Calculations on the (331̄) facet of Mg₃TeSe₂ [Cc] with r2SCAN+rVV10 yield a surface formation energy of 0.57 J/m^2. Calculations on the (001) facet of Hf₄TiN₄ [I4/m] with DFT-r2SCAN yield a surface formation energy of 1.64 J/m^2. With r2SCAN+rVV10, we obtain for the (110) facet of ordered Mg₀.₅Hg₀.₅SnP₂ [I4̄] a surface formation energy of 0.82 J/m^2. Calculations on the (122) facet of ordered MgTe₀.₇₅S₀.₂₅ [Pmm2] with DFT-r2SCAN yield a surface formation energy of 0.41 J/m^2.